At the rVV10 level, Cd₂SSe (space group P4/mmm) shows a volume of 22.6 Å³/atom.